First-principles data

LiPd₂Sn [#225], geometry optimized at the r²SCAN level by PBEsol + Boltzmann transport with a constant mean free path (remark: not checked against measurements; the lattice has imaginary phonons at 295 K in one or more functionals) -> transverse orbital magnetoresistance ratio averaged over three axes for field times mean free path of 100 T nm 0.77 %, transverse orbital magnetoresistance ratio averaged over three axes for field times mean free path of 1000 T nm 21 %, longitudinal orbital magnetoresistance Δρ/ρ at Bℓ = 100 T nm, averaged over three axes 0.13 %, longitudinal orbital magnetoresistance Δρ/ρ at Bℓ = 1000 T nm, averaged over three axes 4.3 %